First-principles data

[r²SCAN] Er2Cu2Pb (P4/mbm): middle principal plasma frequency normalised by the highest = 0.48, flat-surface absorptance averaged over the solar spectrum = 39 %, luminous transmittance in daylight (200 nm film) = 0.00 %, localized surface plasmon resonance quality factor −ε1/ε2 at 555 nm = 0.00, reflectivity R(λ = 555 nm) = 55 %, reflectance contrast between polarisations at 555 nm = 3 points